With r2SCAN, we obtain for Cs2In3 (#139) (remark: only rough, in a semimetal) a ratio of the second-greatest to the greatest of the three principal plasma energies of 1.
With r2SCAN, we obtain for Li2MgSn3 (#164) a ratio of the second-greatest to the greatest of the three principal plasma energies of 0.94.
With r2SCAN, we obtain for Li3RaHg2 (#191) a ratio of the second-greatest to the greatest of the three principal plasma energies of 0.79.
With r2SCAN+rVV10, we obtain for KBi (P4/mmm) a ratio of the second-greatest to the greatest of the three principal plasma energies of 1.